First-principles data

Compound; Symmetry; Case; Theory; Remark; Result; observed
NiAuIn2; C2/m; Pt substituting for Ni (next to 2 Au, 6 In and 2 Ni), 16.7% Pt; r2SCAN; -; N(E) within ~0.4 eV of EF 0.379 states/eV per atom; -
SnMoS2Se2; Pm; 2D sheet, thickness of 2 layers; PBE; -; N(E) within ~0.2 eV of EF 0.338 states/eV per atom; -
Ge3Si3N8; Cc; In substituting for Ge (site 3 of 3), 1 in 6; PBE; doubtful: the moment doesn't fit the electron count, so bands are partly filled on this k-mesh; "total spin moment ms of the cell 0.500 μB; largest local magnetic moment (spin contribution) 0.119 μB"; -
WMoSe4; Pmma; 2D sheet, thickness of 4 layers; vdW-DF-cx; -; VBM depth below vacuum 5.0 eV; -
(11-20)-oriented InGa2SbAs2 surface; P3m1; 6.4 Å thick; AM05; doubtful: it includes the strain energy of another functional's geometry; γ_surf 0.5 J/m2; -
In2GaAl3N6; P3m1; neutral H interstitial, 36-atom cell; PBE+D3(BJ); -; "calculated maximum gap around the Fermi energy 0.602 eV; calculated occupied-unoccupied gap 0.000 eV"; -
anti-NiAs-type NbN; -; -; PBE; -; "N(E) within ~0.2 eV of EF 0.205 states/eV per atom; average Fermi velocity 4.502 10⁵ m/s"; -
Mg3NF3; Pm-3m; neutral N_i defect, 28 atoms per supercell; PBE+D3(BJ); -; "total spin moment ms of the cell 1 μB; largest local magnetic moment (spin contribution) 0.487 μB"; -
Hf3ZrW2N6; R3; -; SevenNet-0 (machine-learned potential); -; bulk elastic modulus 244 GPa; -
L12 Au3Cu; -; -; r²SCAN+D4; -; calculated band gap Eg 0.0 eV; band gap = 0 eV (ordered L1_2, metallic, no gap)
(100)-oriented HfTiN surface; Cmmm; 3.5 Å thick; MACE-MPA-0 (machine-learned potential); -; γ_surf 1.9 J/m2; -
KY2AgO4; C2/m; (010) surface, 6.8 Å film; PBEsol; -; VBM depth below vacuum 4.1 eV; -
ZnO; I4/mmm; neutral V_O defect, biaxial ε∥ = -0.8% on (001), 32 atoms/cell; PW91; -; "calculated maximum gap around the Fermi energy 1.494 eV; calculated occupied-unoccupied gap 1.494 eV"; undoped ZnO (P63mc): band gap = 3.2 eV (300 K)
Pb2SnGeCl8; P2/m; -; SCAN; doubtful; hole eff. mass (directional harmonic avg.) 1.536 m₀; -
Mg3Zn4S6Se; P1; neutral V_Mg defect (site 2 of 3), 28 atoms per supercell; PBEsol; doubtful: the moment doesn't fit the electron count, so bands are partly filled on this k-mesh; "total spin moment ms of the cell 0.763 μB; largest local magnetic moment (spin contribution) 0.148 μB"; -
ZrSeTe; P3m1; 2D sheet, thickness of 2 layers; PBE+SOC; -; N(E) within ~0.2 eV of EF 0.265 states/eV per atom; -